DFT results

1. In-Ga-O in the amorphous phase (In:Ga at. ratio 2:1), O atom (neighbours Ga at 1.86 Å (which has 4 O), In at 2.11 Å (5 O), In at 2.11 Å (6 O); 2.78 Å from the defect) at an O vacancy (charge +2; the missing O was bonded to 3 In and 1 Ga; nearest metals In at 2.4 Å, Ga at 2.5 Å, In at 2.5 Å, In at 2.6 Å and Ga at 3.3 Å): HSE06 on r²SCAN geometries (remark: such values missed their lab check; a learned potential made the glass; includes a lasting rearrangement of the glass) quadrupole coupling C_Q of ¹⁷O 5.32 MHz, field-gradient asymmetry η 0.63
2. amorphous In-Ga oxide (In:Ga = 1:5), O atom (bonded to 3 Ga; 3.04 Å from the defect) at an O vacancy (charge +2; the missing O was bonded to 4 Ga; nearest metals Ga at 2.1 Å, Ga at 2.3 Å, Ga at 2.4 Å, Ga at 2.7 Å and Ga at 3.1 Å): HSE06 on r²SCAN geometries (remark: such values missed their lab check; a learned potential made the glass; includes a lasting rearrangement of the glass) quadrupole coupling C_Q of ¹⁷O 5.54 MHz
3. In-Ga-O in the amorphous phase (In:Ga at. ratio 3:1), O atom (bonded to 4 In; 2.84 Å from the defect) at interstitial H (charge -1; as a hydroxyl; nearest metals Ga at 2.4 Å, In at 2.6 Å, In at 2.7 Å, In at 2.8 Å and In at 2.9 Å): r2SCAN (remark: such values missed their lab check; a learned potential made the glass; metals trap two of the electrons, and in HSE06 such forms are almost never as stable as charge +1; includes a lasting rearrangement of the glass) quadrupole coupling C_Q of ¹⁷O 3.42 MHz, field-gradient asymmetry η 0.59
4. amorphous In-Ga-Zn oxide (In:Ga:Zn = 2:3:1), O atom (bonded to 2 Ga; 3.41 Å from the defect) at interstitial H (charge -1; as a hydroxyl; nearest metals Ga at 2.5 Å, In at 2.7 Å, In at 2.8 Å, In at 3.0 Å and Ga at 3.0 Å): HSE06 on r²SCAN geometries (remark: such values missed their lab check; a learned potential made the glass; it may ionize in a larger cell; metals trap two of the electrons, and in HSE06 such forms are almost never as stable as charge +1) quadrupole coupling C_Q of ¹⁷O -5.95 MHz
5. a-InGaZnO (In:Ga:Zn = 1:1:2), O atom (bonded to 1 In, 1 Ga and 1 Zn at 1.80 to 2.10 Å) (the higher in coupling of 2 such), defect-free, melt-quenched sample 8: LAK on r²SCAN geometries (remark: such values missed their lab check; a learned potential made the glass) quadrupole coupling C_Q of ¹⁷O 4.22 MHz
6. amorphous In-Zn oxide (In:Zn = 2:1), O atom (bonded to 2 In and 1 Zn; 2.59 Å from the defect) at interstitial H (charge +1; as a hydroxyl; nearest metals Zn at 2.4 Å, In at 2.8 Å, In at 2.8 Å, In at 2.9 Å and In at 3.2 Å): LAK on r²SCAN geometries (remark: such values missed their lab check; a learned potential made the glass) quadrupole coupling C_Q of ¹⁷O 2.55 MHz
7. a-InGaZnO (In:Ga:Zn = 3:2:1), O atom (bonded to 2 In and 2 Ga; 2.93 Å from the defect) at interstitial H (charge -1; as a hydroxyl; nearest metals Ga at 2.4 Å, In at 2.7 Å, Ga at 2.8 Å, Ga at 3.0 Å and Ga at 3.0 Å): HSE06 on r²SCAN geometries (remark: such values missed their lab check; a learned potential made the glass; metals trap two of the electrons, and in HSE06 such forms are almost never as stable as charge +1) quadrupole coupling C_Q of ¹⁷O 2.84 MHz
8. Ga-Zn-O in the amorphous phase (Ga:Zn at. ratio 1:1), O atom (bonded to 1 Ga and 2 Zn; 2.69 Å from the defect) at an O vacancy holding two H (charge 0; as two H on metals; the missing O was bonded to 2 Ga and 1 Zn; nearest metals Ga at 1.7 Å, Ga at 2.0 Å, Zn at 2.4 Å, Zn at 3.0 Å and Zn at 3.3 Å): HSE06 on r²SCAN geometries (remark: such values missed their lab check; a learned potential made the glass) quadrupole coupling C_Q of ¹⁷O 5.49 MHz
9. In-Zn-O in the amorphous phase (In:Zn at. ratio 1:2), O atom (bonded to 2 In and 2 Zn; to 2 In and 3 Zn without the defect; 2.59 Å from the defect) at an O vacancy (charge +2; the missing O was bonded to 1 In and 3 Zn; nearest metals Zn at 2.1 Å, Zn at 2.3 Å, In at 2.6 Å, Zn at 2.9 Å and Zn at 2.9 Å): LAK on r²SCAN geometries (remark: such values missed their lab check; a learned potential made the glass) quadrupole coupling C_Q of ¹⁷O -2.86 MHz
10. a-InGaZnO (In:Ga:Zn = 3:1:2), O atom (bonded to 3 In and 1 Zn; 2.76 Å from the defect) at an O vacancy holding one H (charge -1; as H on metal; the missing O was bonded to 1 In, 1 Ga and 2 Zn; nearest metals Ga at 2.0 Å, Zn at 2.1 Å, Zn at 2.1 Å, In at 2.5 Å and Ga at 3.3 Å): LAK on r²SCAN geometries (remark: such values missed their lab check; a learned potential made the glass; it may ionize in a larger cell; metals trap two of the electrons, and in HSE06 such forms are almost never as stable as charge +1) quadrupole coupling C_Q of ¹⁷O -2.15 MHz
11. amorphous InGaZnO4 of low density (5.24 g/cm³), O atom (bonded to 3 Ga; 3.45 Å from the defect) at an O vacancy holding one H (charge -1; as H on metal; the missing O was bonded to 2 In and 1 Zn; nearest metals In at 1.5 Å, In at 1.8 Å, Zn at 2.1 Å, Ga at 3.3 Å and Zn at 3.5 Å): r2SCAN (remark: such values missed their lab check; a learned potential made the glass; it may ionize in a larger cell; metals trap two of the electrons, and in HSE06 such forms are almost never as stable as charge +1; the sign means little, as η is near 1) quadrupole coupling C_Q of ¹⁷O 3.67 MHz, field-gradient asymmetry η 0.97
12. amorphous Ga-Zn oxide (Ga:Zn = 2:1), O atom (bonded to 2 Ga and 1 Zn; 3.11 Å from the defect) at interstitial H (charge +1; as a hydroxyl; nearest metals Zn at 2.3 Å, Ga at 2.4 Å, Zn at 2.8 Å, Ga at 3.0 Å and Ga at 3.1 Å): LAK on r²SCAN geometries (remark: such values missed their lab check; a learned potential made the glass) quadrupole coupling C_Q of ¹⁷O 4.97 MHz